Within PBE+U, Ga2MnO5 (Cmcm) is found to have a formation energy of -2.0 eV per atom.